Task: estimate the r2SCAN result for CSi3 [Cmcm].
Answer: average volume per atom 14.9 Å3/atom

Q: What does HSE06 give for Nb8AsP7 [Cmm2] (+0.8% biaxial strain in the (010) plane)?
A: The electronic density of states near the Fermi level (within about 0.4 eV) is 0.137 states/eV per atom, the strain-induced change in total energy is 2.061 meV atom⁻¹ and the average in-plane normal stress (+ tensile, − compressive) is 2.558 GPa.

Q: What does PET-OMAD-S (machine-learned potential) give for monoclinic In8P5Sb3 [No. 6]?
A: The average volume per atom is 28.5 Å3/atom.

Task: estimate the PBEsol result for Ta2V2WMo [P4mm].
Answer: frequency of the lowest Γ-point optical mode (negative values denote imaginary frequencies) 42.54 cm^-1

Task: estimate the HISS result for monoclinic O3Sn2 [No. 14].
Answer: calculated band gap 2.48 eV

Q: What does HSE06 give for rhombohedral AlGaN2 [No. 160] (+1% [11-20] uniaxial strain, lateral dimensions fixed)?
A: The calculated lowest direct bandgap is 3.920 eV.

Q: What does LDA give for tetragonal GaMoNi [No. 107]?
A: The E_f is -0.20 eV atom⁻¹.

Task: estimate the r2SCAN result for K2NiF4-type O4Sr2V ((001)-plane biaxial strain: +3%) (remark: doubtful).
Answer: average in-plane normal stress (+ tensile, − compressive) 5.061 GPa

Task: estimate the r2SCAN result for trigonal Ge5Si7 [No. 156] (same cell size and shape as Sn5Si7) (remark: doubtful: the gap is so narrow that the bands may be crossed or inverted).
Answer: calculated lowest direct bandgap 0.097 eV

Task: estimate the LDA result for rhombohedral Al4As3BP2 [No. 160].
Answer: calculated lowest direct bandgap 0.629 eV

Q: What does LDA give for cubic NbO [No. 221] (remark: without LO-TO splitting)?
A: The highest-frequency Γ mode without LO–TO splitting is 531 cm^-1.

Task: estimate the DD-r²SCANH result for C40 CrSi2 [No. 180] (+1.5% uniaxial deformation along [11-20]).
Answer: calculated band gap 0.79 eV
In experiments on unstrained CrSi2 (C40 hexagonal, P6222), the band gap is 0.35 eV (indirect).